DFT results

1. CdI2-type HfSe₂, two-dimensional crystal, 1-layer slab: PET-MAD-S 1.6+D3(BJ) (machine-learned potential) cleaving energy 0.34 J m⁻²
2. RuSbAs in P2₁/c, No. 14: DFT-PBEsol wavenumber of the lowest-lying optical phonon at the Brillouin zone centre (negative if imaginary) 76.27 cm^-1
3. VNiP in P6̄2m, No. 189, neutral Ni vacancy, relative to the pure elements, supercell of 27 atoms: SevenNet-l3i5 (machine-learned potential) energy of formation 0.86 eV
4. VSn₃SSe₇ in Pm, No. 6, two-dimensional crystal, 1-layer slab: DFT (LDA) (remark: doubtful) vacuum work function 5.77 eV
5. Mg₃Y₄Ir in P4/mmm, No. 123: DFT-PBEsol density of electronic states g(E) within roughly 0.4 eV on either side of the Fermi level 0.831 states/eV per atom
6. TiW in Cmme, No. 67, (110) face, film 6.4 angstroms in thickness: DFT-r2SCAN mean nearest-neighbour (NN) spacing 2.613 Å, z_max − z_min of the slab's atomic positions 5.033 Å, minimum atomic pair distance r_min 2.552 Å
7. PdAu2Zn6 in C2/m: DFT-PBEsol V/N 14.4 Å3/atom
8. alpha-GeTe in R3m, No. 160, Nb-on-Ge substitution, substitution level 1/27: DFT-r2SCAN total magnetization of the cell 3 μB, max. atomic spin moment m_s 2.069 μB
9. Fe₃Co₅ in P3m1, No. 156: DFT-PBEsol polycrystalline shear wave velocity 3.432 km/s, Debye temperature (elastic) 524.8 K
10. TaSi₇C₈ in Cm, No. 8, neutral Ta on the Si site (site 7 of 7), calculated in a cell of 32 atoms: GFN1-xTB (tight binding) density of electronic states g(E) within roughly 0.4 eV on either side of the Fermi level 0.237 states/eV per atom
11. Mg₂Zn₂Se₃Te in Cm, No. 8, neutral Mg vacancy (site 1 of 2), relative to the pure elements, supercell of 32 atoms: DFT (LDA) (remark: doubtful: it includes the strain energy of another functional's geometry) energy of formation 4.45 eV
12. Sr₆IrRhC₆P₄N₂ in Pm, No. 6: DFT-HSE06 calculated E_g 0.46 eV
13. FeCu4Se2S2 in Fmm2: DFT-HSE06 calculated E_g 0.00 eV
14. SnGe₅Se₅Te in P3m1, No. 156, neutral Ge on the Te site, relative to the pure elements, supercell of 48 atoms: DFT-HSE06 (remark: doubtful: it includes the strain energy of another functional's geometry) energy of formation 1.20 eV
15. Ba₆PdAg₅ in Cmmm, No. 65, (010) face, film 16.7 angstroms in thickness: DFT-PBEsol density of electronic states g(E) within roughly 0.2 eV on either side of the Fermi level 0.909 states/eV per atom
16. Ca₂Ir₂GaAl in C2/c, No. 15, Ag-on-Ir substitution, substitution level 1/8: r2SCAN+SOC (remark: doubtful: it includes the strain energy of another functional's geometry) substitution energy 0.95 eV